Computed values

crystal & system & method & remark & result \\
\hline
F/Cu(111) penetration TS & adsorbed F at 5.9 nm⁻² (3/cell), least-bound atom only, rest left on the surface, connecting its best site in the top 2.15 Å with its best site 2.15–4.3 Å into the slab & rev-vdW-DF2 & the saddle leads to a state with a displaced host atom & greatest distance moved by a host atom under the combined influence of the cell's F atoms 1.30 Å; host-lattice strain energy per cell due to all F atoms 2.35 eV \\
Al/Ir-terminated IrAl(110) with O at the transition state for inward diffusion & adsorbed oxygen at 5.9 atoms per nm² (3 per cell), only the most loosely bound atom going subsurface, between its most favorable sites on the surface and at most 2.15 Å below it & rev-vdW-DF2 & the saddle leads to a state with another adatom moved & greatest distance moved by a host atom under the combined influence of the cell's O atoms 0.67 Å; host-lattice strain energy per cell due to all O atoms 2.75 eV \\